Calculated properties

Formula	Case	Functional	Remark	Result
Si-Ge bond breaking by OH⁻(aq) in SiGe modeled as a SiH(SiH$_3$)$_2$-GeH$_3$ cluster	1 M etchant, 3 more waters treated explicitly, associative channel	ωB97M-V/SMD//B3LYP-D4	this method missed its lab check	electronic energy of the pre-reaction complex with respect to the separated reactants -22.1 kJ/mol; electronic energy change from the separated reactants to the first transition state (forming the Si-O bond) -14.3 kJ/mol; E$_{el}$(INT1, adduct) − E$_{el}$(separated reactants) -41.1 kJ/mol; E$_{el}$(TS2, Si–Ge cleavage) − E$_{el}$(separated reactants) -10.4 kJ/mol; electronic energy of IM2 (bond cleaved, new group attached to the centre) with respect to the isolated reactants -48.6 kJ/mol; third-step (H transfer) transition-state electronic energy relative to the reactants at infinite separation -15.7 kJ/mol
H$_2$ adsorbed on Ru(0001) with a precoverage of 2.0 CH$_2$CHCHCH$_2$ nm⁻²	in-plane cell area 1.02 nm²	rev-vdW-DF2	this method missed its lab check on clean surfaces; an adsorbed state may be short-lived; it may split as it lands	weakening of adsorption relative to the clean surface (positive if weaker) 0.12 eV